{"formula": "GaTeH", "sg": "P1", "xc": "HISS", "calculated energy gap [eV]": 2.22}
{"formula": "magnesium zinc oxide (Mg₃Zn₂O₅)", "sg": "R3̄m", "case": "under 4 GPa", "xc": "HSE06 hybrid DFT", "calculated min. direct gap [eV]": 4.887}
{"formula": "C₂HgN₂S₂", "sg": "P2₁/c", "xc": "GW (G0W0@HSE06)", "calculated min. direct gap [eV]": 5.147}
{"formula": "magnesium lanthanum palladium germanide (MgLaPd₂Ge₂)", "sg": "P3̄m1", "xc": "r2SCAN meta-GGA", "cell parameter a [Å]": 4.351, "lattice constant c [Å]": 7.126, "density [g cm⁻³]": 7.408, "avg. NN distance rNN [Å]": 2.695}
{"formula": "Mg2GeO4", "sg": "Fd-3m", "case": "-1.5% uniaxial strain along [001]", "xc": "HSE06 hybrid DFT", "calculated energy gap [eV]": 5.30, "expt.": "Mg2GeO4 (spinel, Fd-3m): optical gap 5.1 eV (film, spectroscopic ellipsometry)"}
{"formula": "MgCdZnO3", "sg": "Cm", "xc": "DFT (PBEsol)", "me* [m0]": 0.18}
{"formula": "InGaPSb", "sg": "P222₁", "xc": "r2SCAN meta-GGA", "mean atomic volume [Å3/atom]": 27.2}
{"formula": "Ta-W-Ti compound Ta₂W₂Ti", "sg": "C2/m", "xc": "DFT (PBEsol)", "ΘD (elastic) [K]": 294.6}
{"formula": "Y3CuSnS7", "sg": "P63", "xc": "r2SCANh", "calculated min. direct gap [eV]": 2.565}
{"formula": "rubidium mercury indium bromide (RbHgInBr₆)", "sg": "P312", "xc": "r2SCAN meta-GGA", "density [g cm⁻³]": 4.342, "avg. NN distance rNN [Å]": 2.797, "cell parameter a [Å]": 7.128, "lattice constant c [Å]": 7.653, "mean Rb-site bond distance (CN = 6) [Å]": 3.449}
{"formula": "strontium silver oxide (SrAgO₂)", "sg": "P4/mmm", "case": "-0.8% uniaxial strain parallel to [001]", "xc": "BEEF-vdW", "remark": "without LO-TO splitting", "highest phonon wavenumber at q = 0 (without LO–TO splitting) [cm^-1]": 510}
{"formula": "Ti2C", "sg": "P-31m", "case": "on the lattice of W2C", "xc": "PBEsol+DMFT", "largest paramagnetic-state d-shell local moment at long times [μB]": 0.157, "largest unscreened (instantaneous) d-shell local moment [μB]": 1.578, "ratio of the quasiparticle effective mass to the band mass": 1.181}
{"formula": "Pd-Cu-Sn compound PdCu₄Sn", "sg": "F4̄3m", "xc": "vdW-DF-cx", "formation enthalpy [eV per atom]": -0.09}
{"formula": "Sr₂SiO₄", "sg": "Fddd", "xc": "HSE06 hybrid DFT", "calculated min. direct gap [eV]": 5.929}
{"formula": "Ni-Cu-Al compound Ni₂CuAl", "sg": "I4/mmm", "case": "ε_biax = +1% in the (001) plane", "xc": "PET-OMat-S (machine-learned potential)", "lowest Γ-point phonon frequency excluding acoustic modes (imaginary reported as negative) [cm^-1]": 186.9}
{"formula": "8H-ZnS", "sg": "P63mc", "case": "-3.6% biaxial strain in the (10-10) plane, other dimensions held", "xc": "r2SCAN meta-GGA", "calculated min. direct gap [eV]": 2.997, "expt.": "unstrained ZnS (8H, P63mc): band gap 3.83 eV"}